Simulation summary

4-cation-layer unsupported (101) slab of anatase TiO₂ (space group I41/amd), in-plane lattice relaxed, with areas as cut, bare by one-shot HSE06 on r2SCAN+rVV10 orbitals and geometries (remark: not checked against measurements; these methods wrongly put other TiO2 phases below rutile) → energy relative to bulk rutile (P42/mnm) 76.6 meV per cation, E_rel of the parent bulk (ref. bulk rutile, P42/mnm) -90.5 meV per cation